DFT results

Within r²SCAN, Ga3BN2P2 (P3m1) is found to have a formation energy of -0.33 eV/atom. nickel aluminum oxide (NiAlO3) (R-3) was studied in r²SCAN, where its formation energy equals -2.10 eV/atom. ZrGe (Fm-3m) was studied in MS2, where its formation energy equals -0.83 eV/atom. titanium niobium carbide (TiNb3C4) (Pm-3m) was studied in HSE, where its formation energy equals -0.78 eV/atom.